Calculated properties

Task: estimate the HSE06 ΔSCF on r²SCAN+rVV10 geometries result for an O atom (bonded to Si and Ge of the surface) of reacted RuO4 (split into O2Ru (on Ge and Si), O (on Ge and Si) and O (on Si)) on Si0.5Ge0.5(100)-(2×1), with one Cl on each dimer atom (coverage 0.82 per nm²) (remark: its lab check passed, but had no case like this; one random arrangement of the alloy; other products may be lower).
Answer: O 1s BE (vs. E_vac of the adsorbate-free surface, one-point calibration to experiment) 536.55 eV

Q: What does DFT (r2SCAN) give for Re at an Mo site in a-MoN (sample mean, one value per site) (remark: not checked against measurements; a learned potential made the glass; only 1 site gave a value; sites were chosen for an easy hop of the host's atom)?
A: The dopant–vacancy pair binding energy, adjacent Mo vacancy, positive if attractive is 0.28 eV and the difference in vacancy-mediated diffusion activation energy from Mo self-diffusion, taken as barrier difference less vacancy binding energy is -0.09 eV.

Q: What does RPBE//rev-vdW-DF2 give for CNH2 adsorbed on the Pt(111) surface (remark: the same calculation in rev-vdW-DF2 missed its lab check)?
A: The formation energy referenced to gas-phase CH4, NH3 and H2 is 1.27 eV.

Task: estimate the rev-vdW-DF2 result for the band of the bend of OH bonded to two Hf (the 2nd highest in wavenumber of 4 such; one mode per cell) at the reacting site before the step O-H* + O-MoO2Cl* → (O)2MoO2* + HCl (earlier: MoO2Cl2 binds at O-H and loses Cl as HCl) on hydroxylated monoclinic HfO2(-111), with 2.3 terminal OH and 2.3 bridging OH per nm² (1.3 nm² cell) (remark: such values missed their lab check in r2SCAN+rVV10; other bonds also changed, which the equation doesn't show).
Answer: ω_harm 872 cm-1

Q: What does DD-PBE0 on HSE06 geometries give for the H_i–Vac_O center in A-lanthanum sesquioxide (charge -3, spin 1, on the O site with 4 La at a mean 2.39 Å, about C3v symmetry, nucleus: La with 7 O at 2.34 to 2.76 Å, 4.02 Å from the atom with the most spin, mean of 6 alike) (remark: hardly checked against measurements for such a metal; not fully relaxed; the orbital term is left out, and may be large; the isotropic part lacks core polarization)?
A: The A_iso(¹³⁹La) is 2.95 MHz and the axial component T of the ¹³⁹La A-tensor (A∥ = a_iso + 2T) is 0.12 MHz.

Task: estimate the harmonic transition-state theory on optB88-vdW//rev-vdW-DF2 result for the reaction Co(CO)3(NO)* → Co(CO)2(NO)* + CO* on Si-terminated CoSi2(111) precovered with 3.6 CO per nm² (1.12 nm² cell) (remark: the same calculation in rev-vdW-DF2 missed its lab check on clean surfaces' barriers; may be too fast, as any rise to the separated fragments isn't counted).
Answer: log₁₀ of the forward rate constant kf (s⁻¹) at 200 °C 7.7, log₁₀ of the forward rate constant kf (s⁻¹) at 300 °C 8.6 and log₁₀ of the forward rate constant kf (s⁻¹) at 400 °C 9.3

Task: estimate the r²SCAN+rVV10//rev-vdW-DF2 result for C2H5 adsorbed on Rh(111) precovered with 1.9 (MeCp) per nm² (1.57 nm² cell) (remark: the same calculation in rev-vdW-DF2 missed its lab check on clean surfaces; the slab's lower magnetic state isn't used; the clean surface's cell may differ in width).
Answer: change in E_ads with respect to the pristine surface (positive = less strongly bound) 0.09 eV

Q: What does r²SCAN+rVV10 give for perovskite SrZrO3 with 1 La for Sr and 1 N for O in 8 formula units (lowest arrangement found, stress-free, space group Pm) (remark: not checked against measurements)?
A: The N contribution to the valence band maximum is 0.47, the O contribution to the valence band maximum is 0.38, the Zr contribution to the valence band maximum is 0.13, the Zr character of the CBM is 0.81, the O character of the CBM is 0.07 and the Sr character of the CBM is 0.07.

Q: What does r²SCAN-D4//ωB97X-D3(BJ) give for the gas-phase protolysis Sn(CH3)4 + HBr → Sn(CH3)3Br + CH4?
A: The ΔrH(298 K) is -147.8 kJ/mol.

Q: What does PBEsol on r²SCAN geometries give for zinc diffusing by the vacancy mechanism in titanium diboride in P6/mmm (Ti-substitutional, in a pair with V_Ti, rich limits at Δμi = 0 or zero vacancy formation energy, whichever is reached first, without other compounds) (remark: the same calculation in r2SCAN missed its lab check; may not be converged with the cell's size; an upper bound; diffusion in real samples may be far faster)?
A: The Q with thermal equilibrium vacancies (Ti-rich limit) is 10.88 eV and the Q with thermal equilibrium vacancies (B-rich limit) is 7.49 eV.

Task: estimate the PW6B95-D3(BJ)//ωB97X-D3(BJ) result for the gas-phase ligand exchange Al(N(CH3)2)3 + Si2H6 → AlH(N(CH3)2)2 + CH3N(CH3)SiH2SiH3 (remark: not checked against measurements).
Answer: ΔrH(298 K) 36.7 kJ/mol

Q: What does harmonic transition-state theory on r²SCAN+rVV10//rev-vdW-DF2 give for RuH(PF3)4* → Ru(PF3)4* + H* on Ru(0001) (remark: the same calculation in rev-vdW-DF2 missed its lab check on barriers)?
A: The base-10 logarithm of the per-site reverse rate constant in s⁻¹ at 300 °C and unit coverages is 9.3.

Q: What does RPBE give for a single Ir adatom at an A step (with a square microfacet) of Al(111) (remark: the same calculation in r2SCAN+rVV10 missed its lab check on barriers; the adatom is metastable, as it's lower once it enters or rearranges the surface; it may sink or react before it hops)?
A: The hop barrier on the terrace at the top of the step is 0.216 eV and the barrier to adatom hopping along the ascending step edge, on the lower terrace side is 0.816 eV.

Q: What does DFT (r2SCAN) give for F on O's site next to Si on Y's site in cubic Y2O3 in Ia-3 (in its lowest form at each charge) (remark: not checked against measurements)?
A: The relaxation volume in charge state -1 with the Fermi level at the valence band maximum is 5.8 Å^3 and the relaxation volume for q = -1, EF at the CBM is 1.4 Å^3.

Task: estimate the HSE06 on r²SCAN geometries result for a Zn atom (bonded to 5 O; 2.18 Å from the defect) at an O vacancy holding two H (charge +2; as one H on metal and a hydroxyl; the missing O was bonded to 1 In, 1 Ga and 1 Zn; nearest metals Ga at 2.0 Å, In at 2.2 Å, Zn at 2.2 Å, Ga at 3.2 Å and Ga at 3.8 Å) in amorphous phase of In-Ga-Zn-O with 1:4:1 cation stoichiometry (remark: such values missed their lab check; a learned potential made the glass).
Answer: QCC C_Q for Zn-67 20.3 MHz

Task: estimate the transition-state theory on PBEsol with r²SCAN+rVV10's prefactor result for an Ag adatom on bare GaAs(110) (remark: the same calculation in r2SCAN+rVV10 missed its lab check on barriers; the prefactor is assumed, and may be tenfold off).
Answer: rate constant k_hop(25 °C) per path, easiest direction 4.1e+10 s⁻¹